Calculated properties

Crystal & Symmetry & Theory & Remark & Result \\
\hline
Cs3Ho2ScTe6 & C2/m & hybrid DFT (HSE06) & 4f levels left out & calculated minimum direct band gap 2.43 eV; calculated Eg (with SOC) 1.46 eV; calculated direct band gap with SOC 2.14 eV \\
CaFe2O(BO3)2 & R32 & r2SCAN+U & - & elastic stiffness C11 149 GPa; elastic stiffness C12 63.9 GPa; elastic stiffness C13 57.8 GPa; elastic stiffness C33 130 GPa; elastic stiffness C44 10.3 GPa; elastic stiffness C14 5.5 GPa \\
Mn2Pd6Au & Fmmm & DFT (r2SCAN) & - & closest Mn–Pd contact distance 2.71 Å; closest Pd–Au contact distance 2.75 Å \\
LaPtIn6 & P4/mmm & DFT (r2SCAN) & - & n(La 5d) per atom summed over filled states 1.9; centre of gravity of the occupied La 5d states with respect to the Fermi energy -2.20 eV; n(La 4f) per atom summed over filled states 0.2; centre of gravity of the occupied La 4f states with respect to the Fermi energy -1.01 eV; n(Pt 5d) per atom summed over filled states 9.0; centre of gravity of the occupied Pt 5d states with respect to the Fermi energy -3.68 eV \\
GdYCu2O2Te2 & P4mm & DFT (r2SCAN) & - & n(Te 5p) per atom summed over filled states 4.8; band center ε_5p − E_VBM of occupied Te states -3.42 eV \\
La4CoGa & C2/c & DFT (r2SCAN) & - & Vzz at the Co nucleus 7.04 ×10²¹ V/m²; quadrupole asymmetry parameter for cobalt 0.93; magnitude of CQ(Co) 71.5 MHz; highest NQR transition frequency for Co 13.9 MHz; Vzz at the Ga nucleus 5.06 ×10²¹ V/m²; quadrupole asymmetry parameter for gallium 0.39 \\
Ni2CoAl & I4/mmm & DFT (r2SCAN) & - & n(Ni 3d) per atom summed over filled states 8.9; centre of gravity of the occupied Ni 3d states with respect to the Fermi energy -2.19 eV; n(Co 3d) per atom summed over filled states 7.8; centre of gravity of the occupied Co 3d states with respect to the Fermi energy -2.29 eV; n(Al 3p) per atom summed over filled states 2.6; centre of gravity of the occupied Al 3p states with respect to the Fermi energy -4.16 eV \\
Co2TeSeBr2 & Pmm2 & hybrid DFT (HSE06) & - & calculated VBM–CBM gap 0.00 eV \\